{"compound": "stannite-type Cu2CdGeTe4", "system": "under uniaxial strain of +0.8% in the [001] direction", "method": "r2SCAN+D3(BJ)-ATM", "volume [Å³/atom]": 28.3}